Computed values

When one impact of a neutral 25 eV Ar atom on clean Si(100)-p(2×2) asymmetric-dimer surface after addition of 13.5 F/nm² (incident along the normal, on a line that passes 1.99 Å from F 0.9 Å above the top and 1.23 Å from F 0.2 Å below the top, slab at 0 K, at the moment of the greatest force on the projectile) is calculated with PBEsol on r2SCAN geometries (remark: not checked against measurements; one trajectory, not a mean), the potential energy U, with U = 0 for the slab at rest and the projectile infinitely far away is 5.48 eV. We ran r2SCAN+rVV10 on the polar Pca2₁ phase of ZrO2 with 6.25 cat.% Ge ((111) film, -1% biaxial strain, one Zr30Ge2O64 SQS) and found that its theoretical density is 6.062 g/cm³ and its effective polar-mode frequency is 297 cm⁻¹. We ran r2SCAN on an O monovacancy near the interface of Al2O3-capped, As-terminated In0.5Ga0.5As(001) (1.8 Å into the amorphous Al2O3 from interface 1, the upper As-terminated (001) face of In0.5Ga0.5As against Al2O3, total charge +1, reaction: H in the O vacancy → the vacancy + H on a nearby anion) (remark: one path at one site in one model; an end point may not be fully relaxed; more than one step, with one saddle converged; the path dips below its end; only H's modes are counted; not checked against measurements) and found that its ΔZPE of the forward barrier for H is -0.117 eV, its zero-point vibrational energy (ZPVE) correction to the forward barrier height, deuterium case is -0.083 eV, its ZPE(transition state) − ZPE(final state) for hydrogen is -0.154 eV, its zero-point energy correction to the reverse barrier for deuterium is -0.109 eV, its ΔE_ZPE (reaction, H) is 0.037 eV and its ZPE(final state) − ZPE(initial state), D isotope is 0.026 eV. We ran HSE06 (relaxed in HSE06) on chlorine interstitial defect in a-Ga-Zn-O, Ga/Zn = 2/1 (at a site where it rests at charge -1 as a chloride ion, with Cl bonded to Zn at 2.48 Å, Zn at 2.56 Å, Ga at 2.70 Å, Zn at 2.77 Å, Fermi level at the conduction band minimum, against ½Cl2) (remark: a learned potential made the glass; not checked against measurements; one site in one model) and found that its energy of formation for charge state -1 is -1.95 eV. When the gas-phase dissociation Zn(Me-amd) → Zn + Me-amd (Me-amd: N,N'-dimethylacetamidinato) is calculated with B2GP-PLYP-D3(BJ)//ωB97X-D3(BJ) (remark: not checked against measurements), the bond strength (BDE, 0 K) is 1.31 eV. When a substitutional N impurity at the O site next to a substitutional N impurity at the O site (N_O–N_O) in α-aluminium oxide (space group R-3c, #167) (charge 0, atom: N with 1 N at 1.72 Å and 3 Al at 1.82 to 1.96 Å, part of the defect) is calculated with HSE06 ΔSCF on r2SCAN geometries (remark: such values missed their lab check), the N 1s binding energy minus that of nitrogen substituting for oxygen in charge state -1 is 2.78 eV. We ran PBE0-D3(BJ)//ωB97X-D3(BJ) on the gas-phase dissociative electron attachment e⁻ + ZnF(acac) → ZnF⁻ + acac (acac: acetylacetonato) (remark: not checked against measurements) and found that its Eth (thermochemical, 0 K) is 2.10 eV. When a substitutional Co impurity at the Si site (Co_Si) in 4H-silicon carbide (at a hexagonal (h) Si lattice site, total spin moment 1 μB in the 0 charge state and 2 μB in the -1 charge state, a metastable rather than ground state in the -1 charge state) is calculated with DD-r2SCAN, the acceptor ionization energy (-1/0) is 1.42 eV and the (-1/0) acceptor level below the conduction band is 2.08 eV. When a Zn atom (bonded to 5 O at 1.97 to 2.17 Å) in amorphous In-Zn mixed oxide with a molar In-to-Zn ratio of 1:3 (pristine, quenched model 1) is calculated with r2SCAN (remark: such values missed their lab check; a learned potential made the glass), the ⁶⁷Zn quadrupolar coupling constant C_Q is 13.9 MHz and the η (EFG) is 0.22. We ran DD-PBE0 on oxygen vacancy in amorphous In–Zn–O (In:Zn = 1:1) (N = 162 atoms, sample 1) (remark: a learned potential made the glass; not checked against measurements; corrected for the glass's own relaxation) and found that its thermodynamic (+2/0) level measured downwards from the conduction band minimum, with the site optimized separately for each charge state is -0.03 eV. When a 6-atom titanium nucleus on the clean MgO(100) surface (lowest-energy structure lying parallel to the surface) is calculated with r2SCAN+rVV10, the shortest Ti-Ti internuclear distance in the cluster is 2.37 Å, the min. distance to a surface oxygen atom is 2.06 Å, the overall charge state of the cluster from Bader charge analysis is 0.18 e, the Hirshfeld net spin population N↑ − N↓ of the cluster is 5.6 μB and the cluster/support interaction energy with the isolated cluster kept at its adsorbed geometry (positive for attraction) is 7.59 eV. When a wurtzite Al0.67Sc0.33N(0001) thin-film capacitor with its top and bottom Al(111) electrodes shorted together (8 cation planes thick, ordered alloy with zigzag chains of the rarer cation, fcc Al strained to fit the film, abrupt single-domain model, with 1/3 H added for each outermost cation at its top interface) is calculated with r2SCAN+rVV10 (remark: not checked against measurements; an electrode reconstructed; such voltages were far off in lab checks, mostly with the wrong sign), the Vbi at D = 0 (top electron barrier minus bottom) is -0.05 V. We ran PBE0-D3(BJ)//ωB97X-D3(BJ) on the gas-phase dissociative electron attachment e⁻ + Pd(OH) → Pd⁻ + OH (remark: not checked against measurements) and found that its Eth (thermochemical, 0 K) is 1.73 eV. We ran PBEsol on the band of the antisymmetric Si-Cl stretch of Cl bonded to Si (mixed with the skeletal bend at Si bonded to C, two Cl and O; one mode per cell) at the reacting site after the step O-H* + Si(nPr)Cl3 → O-Si(nPr)Cl2* + HCl on amorphous SiO2 with 4.1 OH per nm² (1.5 nm² cell) (remark: not checked against measurements; one small patch, and a learned potential made the glass; the product may have lower forms; rough, from few k-points) and found that its IR intensity per cell summed over both in-plane directions is 73 km/mol. When the gas-phase reaction GaH2(SiH3) → GaH + SiH4 is calculated with CCSD(T)//PBE0-D3(BJ) (remark: not checked against measurements), the enthalpy of activation at 298 K (one step) is 150.7 kJ mol⁻¹. We ran HSE06 + Boltzmann transport with a constant mean free path on Y3NiAl3Ge2 (space group P-62m) (r2SCAN structure) (remark: not checked against measurements) and found that its three-axis-averaged transverse orbital Δρ/ρ(0) at Bℓ = 100 T nm (ℓ the mean free path) is 2.2 %, its three-axis-averaged transverse orbital Δρ/ρ(0) at Bℓ = 1000 T nm (ℓ the mean free path) is 51 %, its ordinary (orbital) longitudinal magnetoresistance averaged over three axes at a field–mean-free-path product of 100 T nm is 1.0 % and its ordinary (orbital) longitudinal magnetoresistance averaged over three axes at a field–mean-free-path product of 1000 T nm is 15 %. We ran transition-state theory on r2SCAN+rVV10 on the reaction Ru(tmm)(CO)3 → Ru(tmm)(CO)2* + CO (Ru(tmm)(CO)3 = tricarbonyl(trimethylenemethane)ruthenium) at a full inhibitor layer of trimethoxy(propyl)silane (bound by Si(nPr)(OMe)3 + H* → SiC5H13O2* + CH4O; 1.8 per nm²), less one molecule per cell, on TiN(111) surface with a full O monolayer at bulk-continuation N sites, one in three O present as O-H (surface cell area 1.62 nm², p = 10 Pa) (remark: not checked against measurements; a spectator ligand has slipped on or left its metal; from a constrained structure, not a true saddle; other bonds change too; the top may be a constrained point on the way into the layer; with estimated vibrations) and found that its log10 of net reaction events per site per second at 150 °C, disregarding competing reactions is -17.0, its log10 of net reaction events per site per second at 250 °C, disregarding competing reactions is -13.8 and its log10 of net reaction events per site per second at 350 °C, disregarding competing reactions is -11.6. We ran HSE06 on r2SCAN geometries on an In atom (neighbours O at 2.11, 2.11, 2.19, 2.21, 2.23 and 2.59 Å; nearest metal Zn at 2.94 Å; 4.19 Å from the defect) at an O vacancy (charge +1; the missing O was bonded to 2 In and 1 Ga; nearest metals In at 1.7 Å, In at 2.1 Å, Ga at 2.1 Å, Ga at 3.2 Å and Zn at 3.4 Å) in amorphous indium gallium zinc oxide with an atomic ratio of In:Ga:Zn = 2:1:2 (remark: not checked against measurements; a learned potential made the glass; it may ionize in a larger cell; this method's Ga and In couplings were 30 to 70% too small in two measured radicals; the isotropic part lacks core polarization; this form is never the stable one in HSE06) and found that its ¹¹⁵In isotropic hyperfine coupling constant is 41.2 MHz, its principal value of A(¹¹⁵In) with the smallest magnitude is 40.6 MHz, its ¹¹⁵In HFCC (intermediate-magnitude principal component) is 40.8 MHz and its ¹¹⁵In hyperfine interaction along the principal axis of strongest coupling is 42.3 MHz. We ran harmonic transition-state theory on rev-vdW-DF2 on the dissociation of adsorbed NO into adsorbed N and O on Mo(110) (remark: this method missed its lab check on barriers; no saddle was found on the path) and found that its 200 °C forward rate constant, log10(k/s⁻¹) is 13.0, its 300 °C forward rate constant, log10(k/s⁻¹) is 13.1, its 400 °C forward rate constant, log10(k/s⁻¹) is 13.1 and its log10 of the site-normalized backward rate constant in s⁻¹ at unit coverages, 300 °C is -14.5. We ran B2GP-PLYP-D3(BJ)//ωB97X-D3(BJ) on the gas-phase dissociative ionization e⁻ + Ta(NEt)Br3 → Ta(NEt)Br2 + Br⁺ + 2 e⁻ (remark: not checked against measurements) and found that its Eth (thermochemical, 0 K) is 16.08 eV. We ran r2SCAN+rVV10 on wurtzite AlN with Mg on 25% of the cation sites and Si on 25% of the cation sites (stress-free, one quasi-random Al24Mg12Si12N48 cell) and found that its mean Z*⊥(Al), perpendicular to c is 2.57 e, its average Born effective charge of Al, ∥ c is 2.71 e, its mean Z*⊥(Mg), perpendicular to c is 1.84 e, its average Born effective charge of Mg, ∥ c is 1.99 e, its mean Z*⊥(Si), perpendicular to c is 3.08 e and its average Born effective charge of Si, ∥ c is 3.14 e. When an O atom (of a hydroxyl; neighbours Ga at 1.93 Å (which has 5 O), In at 2.12 Å (5 O); H at 0.993 Å; 0.99 Å from the defect) at interstitial H (charge +1; as a hydroxyl; nearest metals Ga at 2.4 Å, In at 2.6 Å, In at 2.6 Å, In at 2.9 Å and In at 3.2 Å) in amorphous In-Ga oxide (In:Ga = 1:1) is calculated with HSE06 on r2SCAN geometries (remark: such values missed their lab check; a learned potential made the glass), the electric quadrupole coupling constant C_Q of the O-17 nucleus is 6.49 MHz and the η (EFG) is 0.47. When initially bare InP(110), after adsorbing 4.1 F per nm² (1.47 nm² cell) is calculated with r2SCAN+rVV10 (remark: a rebuilt layer, which a real surface needn't reach; this method missed its lab check on level shifts), the valence band maximum of the slab's upper half relative to vacuum is -5.50 eV and the E_LUMO − E_vac for the upper half of the slab is -4.00 eV. When wurtzite GaN with Sc on 33.3% of the cation sites ((0001) film at 0% biaxial strain, one quasi-random Ga32Sc16N48 cell) is calculated with r2SCAN+rVV10, the theoretical density is 5.124 g/cm³, the effective polar phonon frequency for E ⊥ c is 540 cm⁻¹ and the effective polar phonon frequency (∥ c) is 468 cm⁻¹.